Computed values

## Ru(0001), with a quarter layer of O in hcp hollows (2×2), surface Ru atom (bonded to O and 9 Ru, and to C of the adsorbate; 1.1 Å below the adsorbate-free surface's top heavy atom; one of 2 alike) beside intact adsorbed CH3, coverage 0.99 per nm²
r²SCAN ΔSCF on r²SCAN+rVV10 geometries results
core-level Ru 3d5/2 binding energy (from the Fermi level, calibrated to one measured line): 280.15 eV
core-level Ru 3d5/2 binding-energy shift (relative to the substrate's own line): 0.15 eV
initial-state part of the Ru 3d5/2 shift (relative to the substrate's own line): 0.21 eV
final-state (screening) part of the Ru 3d5/2 shift (relative to the substrate's own line): -0.06 eV

## F adsorbed on clean Al(110), coverage 4.4 nm⁻², removal of one surface atom as AlF(g), surface area of 0.90 nm² per cell
rev-vdW-DF2//r²SCAN+rVV10 results
remark: not checked against measurements; a rebuilt layer, which a real surface needn't reach; an upper bound
removal energy (at the easiest site found, with any ligands taken from the surface): 2.14 eV

## non-crystalline Al2O3 with 7.2 surface OH groups per square nanometer, MoO2Cl2 adsorbed on a full inhibitor layer of (diethylamino)trimethylsilane (bound by SiMe3(NEt2) + H* → SiC3H9* + C4H11N; 2.7 per nm²), A = 1.11 nm² per cell
r²SCAN+rVV10 results
remark: not checked against measurements; one patch of a glass that a learned potential made; the slab has a lower form
molecular adsorption energy (negative if bound): -0.60 eV

## gas-phase dissociative electron attachment e⁻ + MoO2(Me-amd)2 → MoO2(Me-amd)⁻ + Me-amd, Me-amd: N,N'-dimethylacetamidinato
PBE0-D3(BJ)//ωB97X-D3(BJ) results
remark: not checked against measurements
thermochemical threshold energy at 0 K: 1.76 eV

## TiO2:Al,P (rutile, 1 Al_Ti + 1 P_Ti in 16 f.u.), relaxed to zero stress, lowest-energy configuration sampled, SG P1
r²SCAN+rVV10 results
remark: not checked against measurements; the rutile cell can't hold a distortion that may lower it
largest displacement of O from its ideal site: 0.52 Å

## zinc-blende GaP (F-43m), W on Ga's site, in its lowest form at each charge
r²SCAN results
remark: not checked against measurements
lowest principal value of the elastic dipole (positive if it expands the crystal) (charge 0): 0.8 eV
middle principal value of the elastic dipole (positive if it expands the crystal) (charge 0): 0.8 eV
highest principal value of the elastic dipole (positive if it expands the crystal) (charge 0): 2.4 eV

## beta-silicon nitride, carbon in an interstitial position (C_i), total spin moment of 1 μB in the -3 charge state and 0 μB in the -4 charge state, with a metastable structure in the -3 charge state
r²SCAN results
remark: one charge is never the lowest (negative U); the same atoms are lower as another defect; an unsure charge correction; such energies were too low in their lab check
vertical photoionization energy (electron release from charge -4): 2.68 eV
vertical emission energy if radiative (hole capture at charge -4): 2.31 eV
vertical photoionization energy (hole release from charge -3): 4.95 eV

## dissociation of adsorbed BHF into adsorbed BF and H on Mo(321)
harmonic transition-state theory on RPBE//rev-vdW-DF2 results
log10 of the forward rate constant in s⁻¹ (200 °C): 12.4
log10 of the forward rate constant in s⁻¹ (300 °C): 12.5
log10 of the forward rate constant in s⁻¹ (400 °C): 12.6
log10 of the backward rate constant in s⁻¹ (300 °C, per site at unit coverages): 7.7